First-principles data

bare Ir(111), surface Ir atom (bonded to 9 Ir, and to Si of the adsorbate; 0.1 Å above the adsorbate-free surface's top heavy atom; one of 2 alike) beside intact adsorbed SiCl2, coverage 0.98 per nm² by r2SCAN ΔSCF on r2SCAN+rVV10 geometries (remark: its lab check passed, but had no case like this; at best metastable, as a reacted form is lower) → core-level Ir 4f7/2 binding energy (from the Fermi level, calibrated to one measured line) 60.44 eV, core-level Ir 4f7/2 binding-energy shift (relative to the substrate's own line) -0.37 eV, initial-state part of the Ir 4f7/2 shift (relative to the substrate's own line) -0.51 eV, final-state (screening) part of the Ir 4f7/2 shift (relative to the substrate's own line) 0.14 eV